First-principles data

Within r2SCAN+rVV10, the (11-20) face of Bi3ScS6 (space group R-3) is found to have an ionization energy of 5.62 eV.

The (10-10) surface of BaMgO2 (space group P3121) was studied in DFT (r2SCAN), where its ionization energy equals 3.29 eV.

Within DFT (r2SCAN), the (100) surface of spinel ZnIn2O4 (space group Fd-3m) is found to have an ionization energy of 6.06 eV.

Within r2SCAN+rVV10, the (11-20) face of ordered Sc0.5Al0.5N (space group P6_3mc) is found to have an ionization energy of 5.07 eV.

The (1 0 1) face of Sr5Bi2O2 (space group P4/mmm) was studied in DFT (r2SCAN), where its ionization energy equals 3.38 eV.

The (100) surface of Ba4Bi3 (space group I-43d) was studied in DFT (r2SCAN), where its ionization energy equals 2.54 eV.

The (110) surface of Ca2CdN2 (space group I4/mmm) was studied in r2SCAN+rVV10, where its ionization energy equals 3.66 eV.

The (010) surface of MgCd2TeSe2 (space group Cmc21) was studied in r2SCAN+rVV10, where its ionization energy equals 6.06 eV.